compound	symmetry	system	theory	remark	result
AgCuHgGeTe₄	I4̄, tetragonal	neutral Te(Ge), relative to the pure elements, supercell of 32 atoms	mBEEF	doubtful: it includes the strain energy of another functional's geometry	defect formation energy 1.26 eV
Nb₂Co₂In intermetallic	P4/mbm, tetragonal	(100) face, d_slab = 3.5 Å	PBEsol	-	vacuum work function 4.08 eV
hafnium zirconium vanadium selenide (Hf₂ZrV₂Se₁₀)	C2/m, monoclinic	P(Se) (next to 2 Hf and 1 V), 10% P-doped	r²SCAN	-	density of electronic states g(E) within roughly 0.4 eV on either side of the Fermi level 0.361 states/eV per atom; spin polarization P close to the Fermi level 52.19 %; net magnetic moment of the simulation cell (spin only) 1.483 Bohr magnetons; largest single-site spin moment (m_max) 1.501 Bohr magnetons
Mg₂AuSn intermetallic	P4/mmm, tetragonal	-	LDA	doubtful	density of electronic states g(E) within roughly 0.2 eV on either side of the Fermi level 0.314 states/eV per atom
barium tin niobium oxide (BaSnNb₂O₈)	P1̄, triclinic	neutral V(O) (site 2 of 3), relative to the pure elements, supercell of 36 atoms	r²SCAN	-	defect formation energy 5.82 eV
Cr₂Nb₂C₃Si	P3m1, trigonal	-	r²SCAN	-	cell length a 3.086 Å; unit-cell parameter c 22.21 Å
Co2PdNi4	R3m	(11-20) surface, 6.3 Å film	PBEsol	-	vacuum work function 4.63 eV
Mg₂LaZn₄ intermetallic	I4/mmm, tetragonal	(100) face, d_slab = 6.9 Å	BEEF-vdW	doubtful	density of electronic states g(E) within roughly 0.2 eV on either side of the Fermi level 0.810 states/eV per atom